Crystal & Symmetry & Case & Functional & Remark & Result \\
\hline
rhombohedral perovskite BiAlO$_{3}$ & - & substitutional N impurity at the O site, in the growth regime where the defect forms most readily & r2SCAN with HSE06 band edges & - & defect formation energy at mid-gap 3.33 eV \\
Hf$_{2}$N$_{2}$S & Immm & native S interstitial, in the growth regime where the defect forms most readily & r2SCAN with HSE06 band edges & further charges may be stable & formation energy at the VBM for charge state 0 1.65 eV; formation energy at the VBM for charge state -1 3.94 eV; formation energy at the VBM for charge state -2 5.62 eV \\
ordered Hf$_{0.5}$Zr$_{0.5}$O$_{2}$ & Pc & Al-Al pair (Al$_{Hf}$–Al$_{Hf}$), ordered alloy & HSE & the host may rearrange around Al_Hf–Al_Hf(0) & transition level ε(0/-2) measured from the VBM 1.70 eV; transition level ε(0/-2) measured down from the CBM 3.89 eV \\
cubic GaMo$_{4}$Se$_{8}$ & - & neutral vacancy on the Se sublattice, 16e (0.14, 0.14, 0.14), Se-rich environment & r²SCAN & - & formation enthalpy 3.20 eV \\
Mn3Si & Pmmn & (010) surface, ending in half a plane of Mn over MnSi & r²SCAN & - & E$_{vac}$ − E$_{F}$ 3.93 eV \\
RuPSe(010) & P2$_{1}$/c & top layer PSe, then Ru & r²SCAN & - & offset of occupied surface levels above the VB edge 0.17 eV; azimuthally averaged tensile surface stress 0.1 N/m \\
ZrP$_{2}$S$_{7}$(111) & Fddd & top layer 2 S, then S, P and 2 S, from the bulk band edges & r2SCAN+rVV10 & - & ionisation energy 6.38 eV \\
Tb$_{2}$Ti$_{2}$O$_{5}$S$_{2}$ & I4/mmm & S on the O site, 2a site (0, 0, 0), most favorable growth conditions for the defect & r2SCAN with HSE06 band edges & - & defect formation energy at mid-gap 1.26 eV \\